Computed values

| Formula | Method | Remark | Result |
|---|---|---|---|
| amorphous Se₃₇Ge₃₅As₂₈ | r2SCAN+rVV10 | a learned potential made the glass | harmonic heat capacity (100 K) 0.223 J/(g K); harmonic heat capacity (150 K) 0.270 J/(g K); harmonic heat capacity (200 K) 0.293 J/(g K); harmonic heat capacity (250 K) 0.305 J/(g K); harmonic heat capacity (300 K) 0.312 J/(g K); harmonic heat capacity (400 K) 0.320 J/(g K) |
| amorphous HfO₂–La₂O₃–SiO₂ (69.4 mol% HfO₂, 15.6 mol% La₂O₃, 15 mol% SiO₂) | r2SCAN+rVV10 | a learned potential made the glass | harmonic heat capacity (500 K) 0.356 J/(g K); harmonic heat capacity (600 K) 0.368 J/(g K) |
| Fe₇₀B₂₄W₆ glass | r2SCAN meta-GGA | a learned potential made the glass | harmonic heat capacity (500 K) 0.443 J/(g K); harmonic heat capacity (600 K) 0.452 J/(g K) |
| amorphous Si21Ge15Te56Se8 | r2SCAN+rVV10 | a learned potential made the glass | harmonic heat capacity (500 K) 0.257 J/(g K); harmonic heat capacity (600 K) 0.259 J/(g K) |
| amorphous Se₅₂As₃₅Ge₁₃ | r2SCAN+rVV10 | a learned potential made the glass | harmonic heat capacity (500 K) 0.318 J/(g K); harmonic heat capacity (600 K) 0.320 J/(g K) |
| W₆₁Si₁₇Zr₁₃Ti₉ glass | r2SCAN meta-GGA | a learned potential made the glass | harmonic heat capacity (500 K) 0.182 J/(g K); harmonic heat capacity (600 K) 0.184 J/(g K) |
| amorphous Ta₂O₅-La₂O₃ (molar ratio 89:11) | r2SCAN+rVV10 | a learned potential made the glass | harmonic heat capacity (100 K) 0.131 J/(g K); harmonic heat capacity (150 K) 0.189 J/(g K); harmonic heat capacity (200 K) 0.234 J/(g K); harmonic heat capacity (250 K) 0.267 J/(g K); harmonic heat capacity (300 K) 0.293 J/(g K); harmonic heat capacity (400 K) 0.327 J/(g K) |
| amorphous N₄₄Si₅₆ (mass density 2.637 g cm⁻³) | r2SCAN+rVV10 | a learned potential made the glass | harmonic heat capacity (100 K) 0.195 J/(g K); harmonic heat capacity (150 K) 0.356 J/(g K); harmonic heat capacity (200 K) 0.496 J/(g K); harmonic heat capacity (250 K) 0.613 J/(g K); harmonic heat capacity (300 K) 0.707 J/(g K); harmonic heat capacity (400 K) 0.842 J/(g K) |
| amorphous Hf77Ta17Al6 oxide | r2SCAN+rVV10 | a learned potential made the glass | harmonic heat capacity (100 K) 0.117 J/(g K); harmonic heat capacity (150 K) 0.174 J/(g K); harmonic heat capacity (200 K) 0.220 J/(g K); harmonic heat capacity (250 K) 0.255 J/(g K); harmonic heat capacity (300 K) 0.280 J/(g K); harmonic heat capacity (400 K) 0.314 J/(g K) |
| amorphous Si₀.₇Sr₀.₃O₁.₂₈N₀.₂₈ | r2SCAN+rVV10 | a learned potential made the glass | harmonic heat capacity (500 K) 0.739 J/(g K); harmonic heat capacity (600 K) 0.781 J/(g K) |
| amorphous As48Si8Se26Te18 | r2SCAN+rVV10 | a learned potential made the glass | harmonic heat capacity (500 K) 0.298 J/(g K); harmonic heat capacity (600 K) 0.300 J/(g K) |
| amorphous As13Se56Te31 | r2SCAN+rVV10 | a learned potential made the glass | harmonic heat capacity (100 K) 0.204 J/(g K); harmonic heat capacity (150 K) 0.233 J/(g K); harmonic heat capacity (200 K) 0.246 J/(g K); harmonic heat capacity (250 K) 0.253 J/(g K); harmonic heat capacity (300 K) 0.257 J/(g K); harmonic heat capacity (400 K) 0.261 J/(g K) |
| amorphous C₈₉H₁₁ (mass density 3.221 g cm⁻³) | r2SCAN+rVV10 | a learned potential made the glass; the glass is under strong stress | harmonic heat capacity (500 K) 1.23 J/(g K); harmonic heat capacity (600 K) 1.44 J/(g K) |
| amorphous Si73Al27 oxynitride with 58% N | r2SCAN+rVV10 | a learned potential made the glass | harmonic heat capacity (100 K) 0.190 J/(g K); harmonic heat capacity (150 K) 0.347 J/(g K); harmonic heat capacity (200 K) 0.490 J/(g K); harmonic heat capacity (250 K) 0.614 J/(g K); harmonic heat capacity (300 K) 0.717 J/(g K); harmonic heat capacity (400 K) 0.871 J/(g K) |
| amorphous SiO₂–B₂O₃–Al₂O₃–BaO (72 mol% SiO₂, 17.7 mol% B₂O₃, 4.3 mol% Al₂O₃, 6.1 mol% BaO) | r2SCAN+rVV10 | a learned potential made the glass | harmonic heat capacity (500 K) 0.932 J/(g K); harmonic heat capacity (600 K) 0.997 J/(g K) |
| amorphous As₃₀Ge₃₀Te₂₈Se₁₂ | r2SCAN+rVV10 | a learned potential made the glass | harmonic heat capacity (100 K) 0.199 J/(g K); harmonic heat capacity (150 K) 0.235 J/(g K); harmonic heat capacity (200 K) 0.252 J/(g K); harmonic heat capacity (250 K) 0.261 J/(g K); harmonic heat capacity (300 K) 0.266 J/(g K); harmonic heat capacity (400 K) 0.272 J/(g K) |
| amorphous SiO₀.₄N₁.₀₇ | r2SCAN+rVV10 | a learned potential made the glass | harmonic heat capacity (100 K) 0.170 J/(g K); harmonic heat capacity (150 K) 0.320 J/(g K); harmonic heat capacity (200 K) 0.461 J/(g K); harmonic heat capacity (250 K) 0.585 J/(g K); harmonic heat capacity (300 K) 0.691 J/(g K); harmonic heat capacity (400 K) 0.851 J/(g K) |
| amorphous Si28Sr26Al23Zr23 oxynitride with 44% N | r2SCAN+rVV10 | a learned potential made the glass | harmonic heat capacity (100 K) 0.203 J/(g K); harmonic heat capacity (150 K) 0.308 J/(g K); harmonic heat capacity (200 K) 0.393 J/(g K); harmonic heat capacity (250 K) 0.462 J/(g K); harmonic heat capacity (300 K) 0.516 J/(g K); harmonic heat capacity (400 K) 0.590 J/(g K) |
| amorphous ZnO–GeO₂–HfO₂–SnO₂ (49 mol% ZnO, 22 mol% GeO₂, 17 mol% HfO₂, 12 mol% SnO₂) | r2SCAN+rVV10 | a learned potential made the glass | harmonic heat capacity (500 K) 0.479 J/(g K); harmonic heat capacity (600 K) 0.495 J/(g K) |
| amorphous Al₀.₅₅Hf₀.₄₅O₀.₇₆N₀.₆₅ | r2SCAN+rVV10 | a learned potential made the glass | harmonic heat capacity (500 K) 0.442 J/(g K); harmonic heat capacity (600 K) 0.462 J/(g K) |
| amorphous Se₄₄S₃₁Sb₂₅ | r2SCAN+rVV10 | a learned potential made the glass | harmonic heat capacity (500 K) 0.324 J/(g K); harmonic heat capacity (600 K) 0.327 J/(g K) |
| amorphous Zr₀.₃₄La₀.₃₁Mg₀.₂₄Hf₀.₁₁O₁.₃₃N₀.₁₈ | r2SCAN+rVV10 | a learned potential made the glass | harmonic heat capacity (500 K) 0.462 J/(g K); harmonic heat capacity (600 K) 0.475 J/(g K) |
| amorphous Si64Mg36 oxynitride with 63% N | r2SCAN+rVV10 | a learned potential made the glass | harmonic heat capacity (500 K) 1.00 J/(g K); harmonic heat capacity (600 K) 1.06 J/(g K) |
| La₂₀W₈₀ glass | r2SCAN meta-GGA | a learned potential made the glass; the alloy has partly unmixed | harmonic heat capacity (100 K) 0.110 J/(g K); harmonic heat capacity (150 K) 0.126 J/(g K); harmonic heat capacity (200 K) 0.133 J/(g K); harmonic heat capacity (250 K) 0.136 J/(g K); harmonic heat capacity (300 K) 0.138 J/(g K); harmonic heat capacity (400 K) 0.140 J/(g K) |